DFT results

## GeMnS2 [C2/m], -1.5% biaxial strain in the (001) plane
MACE-MPA-0 (machine-learned potential) results
energy relative to the unstrained cell: 1.870 meV/atom
mean in-plane stress, positive in tension: -1.066 GPa

## As2AlB3N6 [P3m1], at 1 GPa
GFN1-xTB (tight binding) results
volume: 10.4 Å³/atom

## cassiterite (O2Sn), at 4.5 GPa
mBJ results
hole mass (harmonic mean over directions): 1.808 m_e

## cristobalite-type AsBO4 [I-4], -0.75% biaxial strain in the (110) plane
PBEsol results
lowest optical phonon at the zone centre (negative if imaginary): 204.0 cm⁻¹
mean electronic relative permittivity: 3.110
long-wavelength refractive index (mean over directions): 1.763
measured: unstrained AsBO4 (tetragonal, I-4): refractive index 1.68 (at 589 nm)

## Ni3O4Zn [R-3m]
vdW-DF results
remark: doubtful
hole mass (harmonic mean over directions): 1.529 m_e

## AuInP2 [P-4m2]
PBE results
remark: without LO-TO splitting
top optical phonon: 332 cm-1

## WMo3S8 [Pmm2], +3% biaxial strain in the (010) plane
PBE0@PBE results
calculated smallest direct gap: 2.414 eV

## Mg5O7Zn2 [C2/m], +3% biaxial strain in the (100) plane, other dimensions held
MACE-MPA-0+D3(BJ) (machine-learned potential) results
energy relative to the unstrained cell: 19.93 meV/atom
mean in-plane stress, positive in tension: 10.46 GPa

## AsIn2P [R3m], +3% uniaxial strain along [11-20]
PBEsol results
energy relative to the unstrained cell: 5.577 meV/atom
uniaxial stress, positive in tension: 2.232 GPa

## As4Mo2NbTa [Pm], -2.4% biaxial strain in the (001) plane
PBE results
lattice constant a: 5.971 Å
lattice constant b: 3.372 Å
lattice constant c: 6.686 Å
density: 9.441 g/cm³
mean distance to the nearest neighbour: 2.542 Å
shortest distance from Ta to its first shell of neighbours: 2.565 Å

## Cs3F7O2V2 [C2/c]
PBE+U results
energy of formation: -3.02 eV/atom

## AlCuTi [P3m1]
EAM (force field) results
shear modulus (Hill average): 32.92 GPa
Young's modulus (Hill average): 87.95 GPa
elastic constant C11: 148.0 GPa
elastic constant C12: 70.16 GPa
elastic constant C13: 52.33 GPa
elastic constant C33: 157.9 GPa

## Mg2SnBr6, sheet, +1.6% biaxial strain in its plane
HSE03 results
ionization energy: 6.78 eV

## SnSi3C4 [P-43m], +0.8% uniaxial strain along [111]
r2SCAN results
volume: 11.7 Å³/atom

## GeMoSi5W2 [Cm], +3% uniaxial strain along [001]
r2SCAN results
density of states within about 0.2 eV of the Fermi level: 0.100 states/eV per atom

## Sn2Ge5Si5 [P3m1]
GFN1-xTB (tight binding) results
volume: 24.5 Å³/atom